First-principles data

Sn2O3 (R-3) was studied in rev-vdW-DF2, where its atomic volume equals 17.4 Å3/atom. Within PBEsol, ZrPd3 (Pm-3m) is found to have a shear modulus μ of 89 GPa and an E-modulus of 233 GPa. Ba2SrCu2Sc2O5Se2 (Cmmm) was studied in r2SCAN, where its atomic volume equals 16.8 Å3/atom. Within r²SCAN+rVV10, NaGaTe2 (I4/mcm) (elements: metals) is found to have a lowest energy change on exchanging the positions of two dissimilar atoms of 2.34 eV.